1. 3C-SiC [F-43m], Al migration by the interstitial mechanism, path: the lowest for long-range travel, charge +3: DFT-r2SCAN (remark: not checked against measurements) lowest principal value of the saddle's elastic dipole less the ground state's orientation average (positive if it expands the crystal) -6.9 eV, middle principal value of the saddle's elastic dipole less the ground state's orientation average (positive if it expands the crystal) 7.2 eV, highest principal value of the saddle's elastic dipole less the ground state's orientation average (positive if it expands the crystal) 7.2 eV
2. pseudomorphic Os on Mo(110), 3 monolayers: r2SCAN+rVV10 work function 5.21 eV, shortest distance from the first layer to substrate Mo 2.68 Å, Bader charge per atom of the first layer -0.32 e, magnitude of the top layer's Hirshfeld spin moment per atom 0.00 μB, top layer's d-band centre relative to the Fermi level -1.74 eV
3. Ru(0001)-(2×2) with 0.25 ML of O in hcp sites, Cl atom (in Cl2Ge; bonded to Ge, and to Ru of the surface) of reacted GeCl4 (split into Cl2Ge (on O and Ru) and 2 × Cl (on Ru)), coverage 0.99 × 10¹⁴ cm⁻²: PBEsol ΔSCF on r2SCAN+rVV10 geometries (remark: not checked against measurements; other products may be lower) core-level Cl 2p3/2 binding-energy shift (relative to Cl bonded to Ge in gaseous GeCl4, after adding the adsorbate-free surface's work function) -2.95 eV
4. beta-Ga2O3 [No. 12], Se incorporated on the O sublattice, ground-state structure at each charge state q: DFT-r2SCAN (remark: not checked against measurements) transition level above valence band (+2/0) 0.81 eV, pressure coefficient of the transition level's height above the valence band (+2/0) 7 meV/GPa, pressure coefficient of the transition level's depth below the conduction band (+2/0) 38 meV/GPa
5. methylated a-SiO2 (SiOCH model) with 2.8 Si-CH3 and 1.4 OH per nm², reaction Ru(PhEt)(Et-chd) → Ru(PhEt)* + Et-chd (Ru(PhEt)(Et-chd) = (1-ethyl-1,4-cyclohexadiene)(ethylbenzene)ruthenium) at a full inhibitor layer of bis(dimethylamino)dimethylsilane (bound by SiMe2(NMe2)2 + H* → SiC4H12N* + C2H7N; 0.7 per nm²), 1.45 nm² periodic slab, gas held at 10 Pa: transition-state theory on rev-vdW-DF2//r2SCAN+rVV10 (remark: not checked against measurements; a spectator ligand has slipped on or left its metal; no saddle was found; one patch of a glass that a learned potential made; the products lie above the transition state; the slab may have a lower form; with estimated vibrations) log10 of the net rate per site in s⁻¹, ignoring competing reactions (150 °C) -39.4, log10 of the net rate per site in s⁻¹, ignoring competing reactions (250 °C) -31.9, log10 of the net rate per site in s⁻¹, ignoring competing reactions (350 °C) -26.7
6. H-capped Si(110) with H bonded 1:1 to the top-layer Si atoms, O atom (in C5H9O2; bonded to C, and to Si of the surface; accepting an H bond from O) of reacted acetylacetone (enol) (turned into C5H9O2 (with H from the slab, on Si)), coverage 0.80 × 10¹⁴ cm⁻²: PBEsol ΔSCF on r2SCAN+rVV10 geometries (remark: not checked against measurements; other products may be lower) core-level O 1s binding-energy shift (relative to O bonded to C in gaseous Hacac) -1.05 eV
7. clean (10-10)-oriented GaN surface, F atom (bonded to Ga of the surface) of reacted HF (split into F (on Ga) and H (on N)), coverage 1.01 × 10¹⁴ cm⁻²: r2SCAN ΔSCF on r2SCAN+rVV10 geometries (remark: its lab check passed, but had no case like this; other products may be lower) core-level F 1s binding energy (from the vacuum level of the adsorbate-free surface, calibrated to one measured line) 688.67 eV
8. MoO(CH2CHCH2) adsorbed on Mo(110) already carrying 10.7 O adatoms per square nanometre, cell cross-section 1.12 nm^2: optB88-vdW//rev-vdW-DF2 (remark: the same calculation in rev-vdW-DF2 missed its lab check on clean surfaces; the layer rearranges into a higher form than its reference, and a lower one may exist; the layer has a lower arrangement that the search missed) formation energy (against Mo(s), CH4(g), H2O(g) and H2(g)) 2.02 eV, change in adsorption energy from the clean surface (positive if weaker) 1.64 eV
9. W single atom on freestanding graphene with a one-hexagon pore whose 6 edge atoms are singly passivated by F, at the transition state for crossing the sheet: r2SCAN+rVV10 (remark: the highest hop lies on one face, not in the crossing) deformation energy of the sheet 2.24 eV
10. Si2N2O [Cmc21], interstitial H, net spin 0 μB at charge +1 and 1 μB at charge 0: HISS + one-dimensional multiphonon theory with HSE06 coupling (remark: a lower electronic state was found; one charge is never the lowest (negative U); the carrier changes its orbital on the way; one vibration describes it poorly; such values missed their lab check badly, and real capture can be far faster) direct multiphonon capture cross-section at 300 K (hole capture at charge 0) 8.1e-16 cm²
11. parallel bilayer of Bi2Se3 on InSe in AbbA BcAbC stacking, anion positions in capital letters, lowest plane first, strained to remove the lattice mismatch: DFT (LDA) (remark: not checked against measurements) interlayer spacing between the facing atomic planes 2.727 Å, electrostatic potential step (vacuum above minus below) -43.2 mV, interlayer shear mode of rigid layers 13.6 cm-1, interlayer breathing mode of rigid layers 24.3 cm-1
12. gas-phase reaction GaEt3(py) → GaEt3 + pyridine, py: pyridine: ωB97M-V//PBE0-D3(BJ) (remark: this method missed its lab check) bond dissociation enthalpy at 298 K 80.2 kJ/mol, Gibbs energy of reaction at 298 K and 1 bar 31 kJ/mol, Gibbs energy of reaction at 500 K and 1 bar -3 kJ/mol, Gibbs energy of reaction at 700 K and 1 bar -37 kJ/mol
13. oxygen vacancy in amorphous InGaZnO4 (cooling rate 3 K/ps), sample #3 (168 atoms), Fermi level at the CBM, relative to ½O2: HSE06 (relaxed in HSE06) (remark: a learned potential made the glass; not checked against measurements) lowest formation energy plus long-range migration barrier (charge +2) 3.57 eV
14. In-Ga-Zn oxide (amorphous, 1:2:1 metal atomic ratio), Zn atom (bonded to 5 O; 2.48 Å from the defect) at interstitial H (charge -1; as a hydroxyl; nearest metals Ga at 2.4 Å, Zn at 2.5 Å, Zn at 2.5 Å, In at 2.6 Å and Ga at 2.8 Å): LAK on r2SCAN geometries (remark: such values missed their lab check; a learned potential made the glass; metals trap two of the electrons, and in HSE06 such forms are almost never as stable as charge +1; the sign means little, as η is near 1) quadrupole coupling C_Q of ⁶⁷Zn -22.4 MHz
15. a free-standing (011) film of 8 cation layers cut from polar orthorhombic (Pca21) HfO2, polar axis c, with 1 × (O replaced by NH) on each face per 37 Å² cell: r2SCAN+rVV10 (remark: not checked against measurements; includes the effect of the field from its faces' net charge; it may have no barrier to the lower form; only metastable) excess energy per surface area (mean of both faces, relative to the crystal and free NH3 and H2O at 0 K) 2.609 J/m², energy relative to the bulk monoclinic (P21/c) phase and free NH3 and H2O at 0 K 800.8 meV per cation, energy above the lowest structure found for this film 88 meV per cation
16. clean Cu(111) surface, reaction Ta(NMe2)5 → Ta(NMe2)4* + NMe2* (Ta(NMe2)5 = pentakis(dimethylamido)tantalum) at a full inhibitor layer of butanethiol (bound by BuSH → C4H9S* + ½ H2; 6.1 per nm²), less one molecule per cell,, 1.48 nm² periodic slab, gas held at 10 Pa: transition-state theory on r2SCAN+rVV10 (remark: not checked against measurements; a surface atom is drawn up, over an unknown barrier; an unconfirmed saddle; with estimated vibrations) log10 of the prefactor of the reaction from the adsorbed state in s⁻¹ (250 °C) 14.1, log10 of the rate constant of the reaction from the adsorbed state in s⁻¹ (250 °C) -16.1